Task: estimate the hybrid DFT (HSE06) result for ZnNi<sub>3</sub>Th<sub>2</sub>Si<sub>4</sub> [P-4m2].
Answer: computed VBM–CBM gap 0.00 eV

Task: estimate the hybrid DFT (HSE06) result for Ni<sub>4</sub>Ti<sub>2</sub>HfAs<sub>4</sub> [Pm].
Answer: computed VBM–CBM gap 0.00 eV

Task: estimate the hybrid DFT (HSE06) result for C<sub>6</sub>H<sub>8</sub>BaN<sub>6</sub>O<sub>8</sub> [P-1].
Answer: computed VBM–CBM gap 6.03 eV

Task: estimate the hybrid DFT (HSE06) result for CePaMoO6 [P-31c].
Answer: computed VBM–CBM gap 1.34 eV

Task: estimate the hybrid DFT (HSE06) result for Hg2CdF8 [P-1].
Answer: computed VBM–CBM gap 1.83 eV

Q: What does hybrid DFT (HSE06) give for Ta<sub>2</sub>Sr<sub>6</sub>O<sub>11</sub> [P1]?
A: The computed VBM–CBM gap is 5.23 eV.

Q: What does hybrid DFT (HSE06) give for In3OCl7 [P3m1]?
A: The computed VBM–CBM gap is 4.21 eV.

Q: What does DFT (r2SCAN) give for W<sub>3</sub>VB<sub>4</sub> [Pmm2]?
A: The computed VBM–CBM gap is 0.00 eV.